- sapphire (aluminum(III) oxide), Na-for-Al substitution (Na_Al), charge +1, spin 3/2, about C3 symmetry, nucleus: O with 4 Al at 1.84 to 2.04 Å, 2.77 Å from the atom with the most spin, mean of 3 alike: r²SCAN on HSE06 geometries (remark: the ground state is unsure) e²qQ/h for ¹⁷O 1.41 MHz, ∫(ρ↑ − ρ↓) dV over the atom's Voronoi cell 0.028 electrons